Computed values

compound	symmetry	system	experiment	theory	remark	result
ordered Si0.5Sn0.5	P6_3mc, #186	+2.25% biaxial strain in the (0001) plane	-	DFT (r2SCAN)	-	lattice constant a 4.333 Å; lattice constant c 6.941 Å; density 4.319 g/cm³; mean distance to the nearest neighbour 2.623 Å; shortest distance from Si to its first shell of neighbours 2.623 Å; longest distance from Si to its first shell of neighbours 2.641 Å
diamond-cubic Ge	Fd-3m	+1.5% biaxial strain in the (001) plane, other dimensions held	-	DFT-PBE	doubtful	density of states within about 0.2 eV of the Fermi level 0.039 states/eV per atom
wurtzite ZnO	P6_3mc, #186	+1.5% biaxial strain in the (0001) plane	unstrained ZnO (P63mc): electron mass 0.24 m_e (298 K)	DFT-PBE	-	electron effective mass 0.13 m_e
TiHfCN	P4/mmm, #123	-	-	DFT-PBEsol	-	lowest optical phonon at the zone centre (negative if imaginary) 227.1 cm⁻¹; resistivity from phonons at 300 K (in the basal plane) 14.60 μΩ cm; resistivity from phonons at 300 K (along c) 14.79 μΩ cm; electron-phonon coupling constant λ 0.482; electrons' mean free path at 300 K 7.421 nm